First-principles data

We ran r²SCAN+SOC on Ru2CoAgAl6 [Amm2] (at 20 GPa) and found that its near-Fermi-level density of states (DOS, window half-width ≈ 0.2 eV) is 0.330 states/eV per atom.

We ran DFT-PBEsol on ScMn5 [P6/mmm] (cell parameters taken from ScCo5) and found that its near-Fermi-level density of states (DOS, window half-width ≈ 0.2 eV) is 1.701 states/eV per atom and its max. atomic spin moment ms is 0.000 μ_B.

When V3Ir2 [P4/mmm] is calculated with DFT-r2SCAN, the near-Fermi-level density of states (DOS, window half-width ≈ 0.2 eV) is 0.931 states/eV per atom.

We ran DFT-PBEsol on ε-Au3In (strained +2.25% in shear between [010] and [100]) and found that its near-Fermi-level density of states (DOS, window half-width ≈ 0.2 eV) is 0.304 states/eV per atom, its ΔE vs. the undeformed cell is 1.112 meV/atom and its shear stress is 0.772 GPa.

We ran DFT-PBEsol on ordered Sn0.5Ge0.25Si0.25 [P-6m2] and found that its near-Fermi-level density of states (DOS, window half-width ≈ 0.2 eV) is 0.036 states/eV per atom.

When TiCo2PdSi4 [Pm] is calculated with DFT-PBEsol, the near-Fermi-level density of states (DOS, window half-width ≈ 0.2 eV) is 0.481 states/eV per atom.

We ran DFT-r2SCAN on A15 V3Sn (under uniaxial strain of -3.6% in the [111] direction) and found that its near-Fermi-level density of states (DOS, window half-width ≈ 0.2 eV) is 1.270 states/eV per atom, its ΔE vs. the undeformed cell is 3.264 meV/atom and its uniaxial stress (+ tensile, − compressive) is -2.299 GPa.

When Ti4GaC2O [P-6m2] is calculated with DFT-HSE06, the near-Fermi-level density of states (DOS, window half-width ≈ 0.2 eV) is 0.277 states/eV per atom.

When CoNi5 [P-62m] is calculated with DFT-PBEsol, the near-Fermi-level density of states (DOS, window half-width ≈ 0.2 eV) is 1.509 states/eV per atom, the spin polarisation near the Fermi level is -79.40 % and the max. atomic spin moment ms is 1.782 μ_B.

When alpha-Sr2VO4 is calculated with LAK, the near-Fermi-level density of states (DOS, window half-width ≈ 0.2 eV) is 0.275 states/eV per atom, the spin polarisation near the Fermi level is 99.57 % and the max. atomic spin moment ms is 1.007 μ_B.

When HfAlGe [Cmcm] (+1.5% equibiaxial strain in (001), other strain components zero) is calculated with SOGGA, the near-Fermi-level density of states (DOS, window half-width ≈ 0.2 eV) is 0.429 states/eV per atom, the ΔE vs. the undeformed cell is 5.614 meV/atom and the average in-plane stress (σxx + σyy)/2 (tensile > 0) is 3.568 GPa.

When TiRh4Zn2Ge [P4/mmm] (+2% biaxial strain in the (001) plane) is calculated with DFT-r2SCAN, the near-Fermi-level density of states (DOS, window half-width ≈ 0.2 eV) is 0.322 states/eV per atom and the average in-plane stress (σxx + σyy)/2 (tensile > 0) is 4.089 GPa.